Boltzmann equation in r2SCAN run on Rb4Si5O12 (P4_2/n, #86), temperature: 300 finished: κ_l,avg at T = 300 K (r²SCAN) = 1.73 W m⁻¹ K⁻¹, r2SCAN BTE phonon thermal conductivity κ_ph in the direction of poorest heat conduction at 300 K = 1.23 W m⁻¹ K⁻¹, κ_L,max/κ_L,min at 300 K (r2SCAN, BTE) = 2.22, average phonon linewidth-to-frequency ratio at 300 K from the Boltzmann transport equation with r2SCAN = 2.70 %, wave-like tunneling fraction of the lattice thermal conductivity at 300 K from the Boltzmann transport equation with r2SCAN = 16.00 %
self-consistent phonons (a learned potential corrected by r2SCAN, on DFT's structure as the potential relaxed it when warm) run on Sc2GaAl5 (P4/mmm, #123), temperature: 77 finished: static frequency of the softest supercell mode at 77 K from SCPH with an r2SCAN-corrected MLIP = 81 cm-1, static ω of the softest cell-doubling phonon (T = 77 K, SCPH, r²SCAN-corrected ML potential) = 81 cm-1, static frequency of the lowest Γ-point optical phonon at 77 K from SCPH with an r2SCAN-corrected potential = 135 cm-1, anharmonicity score σ^A with quantum zero-point fluctuations at 77 K from SCPH using an r2SCAN-corrected machine-learned potential = 0.10, equilibrium volume at 77 K (SCPH, r2SCAN-corrected MLIP) = 17.07 Å³/atom, F_vib(77 K, SCPH, r2SCAN-corrected MLIP) = 42.8 meV atom⁻¹
r2SCAN+U run on vanadium(II) fluoride (Pmn2_1, #31) finished: calculated energy band gap = 2.65 eV
DFT-r2SCAN run on Sc3ZrN4 (Cmmm) finished: crystallographic density D_x = 5.08 g cm⁻³, energy above the lowest-energy combination of other phases = -1 meV atom⁻¹, cohesion energy = 6.78 eV per atom, Fermi-level density of states = 0.15 per eV per atom
HSE06, on the structure from r2SCAN+U, of the electrons alone, at long wavelengths run on nickel niobate (P4_2/n, #86) finished: refraction index = 2.252, optical anisotropy Δn = 0.140
r2SCANh run on NdWN3 (Pna21) finished: V/N = 12.6 Å³/atom
DFT-r2SCAN run on Ir3Ga4Al (P-4n2) finished: crystallographic density D_x = 12.21 g cm⁻³, energy above the lowest-energy combination of other phases = 42 meV atom⁻¹, cohesion energy = 5.13 eV per atom, Fermi-level density of states = 0.07 per eV per atom
DFT-r2SCAN run on In3Se2S2 (C2/m, #12) finished: magnetic moment = 0.00 μ_B/atom
r2SCAN+rVV10 run on HfTe (P4/nmm, #129) finished: E_form = -0.80 eV per atom
r2SCAN+rVV10 run on MgHgSb4(1 3 1) surface (F222, #22) (remark: perhaps lowered by a distortion) finished: surface formation energy = 0.43 J m-2
crystal optics for second-harmonic generation (r2SCAN+rVV10's bands, shifted to HSE06's gap) run on LiGaGeSe4 (I-4, #82), wavelength: 2090 finished: SHG walk-off angle (best PM direction, 2090 nm fundamental) = 2.5 deg, Δn(2090 nm) = 0.113, short-wavelength phase-matching limit of the SHG output = 627 nm
DFT-HSE06 run on K7GeO4(PO4) (P2_1, #4) finished: calculated minimum direct energy gap = 4.45 eV, crystallographic density D_x = 2.62 g cm⁻³, energy above the lowest-energy combination of other phases = 38 meV atom⁻¹